* RbSc3Se4 (space group P63/mmc): DFT-r2SCAN bulk modulus 59 GPa
* Na2Ni3O5 (space group P-1): r²SCAN+U (remark: without scattering by spins) lattice thermal conductivity along a at 300 K by the Boltzmann equation in r2SCAN+U 11.15 W/(m K), lattice thermal conductivity along b at 300 K by the Boltzmann equation in r2SCAN+U 8.75 W/(m K), lattice thermal conductivity along c at 300 K by the Boltzmann equation in r2SCAN+U 7.43 W/(m K), lattice thermal conductivity in its best direction at 300 K by the Boltzmann equation in r2SCAN+U 11.77 W/(m K), mean lattice thermal conductivity with one isotope of each element at 300 K by the Boltzmann equation in r2SCAN+U 9.51 W/(m K)